rMS-RPBEl gives the (100) face of Al2GeLa2 [Cmcm, #63] (4.1 Å film) (remark: doubtful: the cells may differ in a second way, such as a distortion that only some of them made, so their differences needn't come from the stated change) a work function φ of 2.9 eV.
r2SCAN predicts that Sn substituting for Ga in a sheet of Ni3GaTe2 (11.1% Sn) has a work function φ of 4.3 eV.
BEEF-vdW predicts that the (001) face of Au4HfPd4 [I4/mmm, #139] (3.9 Å film) has a work function φ of 5.1 eV.
HSE06 predicts that Cl substituting for Se (site 1 of 3) in a sheet of In6TeS2Se3 (16.7% Cl) (remark: doubtful) has a work function φ of 4.0 eV.
LDA predicts that a two-dimensional crystal of CdCl2-type cobaltous chloride [R-3m, #166] (2 layers) has a work function φ of 6.1 eV.
WC gives the (110) face of L21 InPd2Sc (9.2 Å film) a work function φ of 3.8 eV.
r2SCAN gives a thin (10-10)-oriented layer of InLaPdPt (about 8 Å thick, with Y for the outermost La) a work function φ of 3.8 eV.
HSE06 predicts that the (10-11) surface of Ta3In2Se6 [R32] (15.1 Å film) has a work function φ of 4.1 eV.
optB88-vdW predicts that a (010) film of Hf3Pd2NiGaAl2 (about 12 Å thick ({10-10} on the underlying hexagonal axes), with Pt for the outermost Pd) has a work function φ of 4.5 eV.
v2-sregTM gives the (100) face of Mo4TaTi [Cmmm, #65] (4.4 Å film) a work function φ of 4.6 eV.
BEEF-vdW predicts that the (10-10) face of Ag2AlY4Zn [R-3m, #166] (5.8 Å film) has a work function φ of 3.5 eV.
HSE06 gives a thin (110)-oriented layer of Fe4NiPt (about 8 Å thick (on the ordered crystal's own axes), with Cu for the outermost Fe) a work function φ of 4.6 eV.
r2SCAN gives the (101) face of FMnRaSb [P4/nmm, #129] (8.2 Å film) (remark: not the ground state; doubtful) a work function φ of 1.9 eV.
HISS predicts that a two-dimensional crystal of AgO3Se has a work function φ of 6.4 eV.
HSE06 predicts that a thin (101)-oriented layer of Al2CuSc3 (about 12 Å thick ({310} on the underlying cubic axes)) has a work function φ of 3.6 eV.
r2SCAN predicts that the (110) surface of Au8Ag3In2 [Cmmm] (14.0 Å film) has a work function φ of 4.6 eV.
PBEsol gives the (11-20) face of Ag2BaIn4Rh [R-3m, #166] (4.6 Å film) a work function φ of 3.7 eV.
TASK gives a thin (0001)-oriented layer of Ag3Au2 (about 12 Å thick ({111} on the underlying cubic axes)) a work function φ of 4.2 eV.
HSE06 gives the (110) face of FeIr2Rh [Pmm2, #25] (4.3 Å film) (remark: not the ground state; doubtful) a work function φ of 5.2 eV.
HSE06 predicts that the (11-20) face of NiAs-type cobalt monoantimonide [P63/mmc, #194] (7.6 Å film) has a work function φ of 5.0 eV.
LDA predicts that the (11-20) face of BZr2 [R3m, #160] (9.5 Å film) (remark: doubtful: the cells may differ in a second way, such as a distortion that only some of them made, so their differences needn't come from the stated change) has a work function φ of 3.6 eV.
HSEsol gives the (010) face of BPd2 [Pnnm, #58] (10.2 Å film) a work function φ of 4.6 eV.
HSE06 gives the (110) surface of Sc3Pd2 [P4/mmm] (4.6 Å film) a work function φ of 3.2 eV.
r²SCAN+D3(BJ) predicts that a two-dimensional crystal of PtTe6V2 has a work function φ of 5.1 eV.
r2SCAN predicts that the (10-11) face of Mo6Nb [R-3m, #166] (7.6 Å film) has a work function φ of 4.0 eV.
HISS predicts that a (110) film of LaYRhCu (about 10 Å thick, with Sc for the outermost La) has a work function φ of 3.1 eV.
PBEsol+SOC predicts that the (11-20) face of NTiV [P3m1, #156] (5.8 Å film) has a work function φ of 3.4 eV.
r2SCAN predicts that the (11-20) face of AsRhSr [P63/mmc, #194] (6.2 Å film) has a work function φ of 3.1 eV.
LDA predicts that a two-dimensional crystal of CuF3 (copper trifluoride) [C2/m, #12] (2 layers) (remark: doubtful) has a work function φ of 9.1 eV.
r2SCAN predicts that the (001) face of Ni3P (trinickel phosphide) [Cmcm, #63] (9.9 Å film) has a work function φ of 4.1 eV.
PBEsol predicts that the (10-10) face of Cu2GaRuSc4 [R-3m, #166] (3.9 Å film) has a work function φ of 3.2 eV.
PBEsol predicts that the (100) surface of IrPt8 [I4/mmm] (8.3 Å film) has a work function φ of 5.5 eV.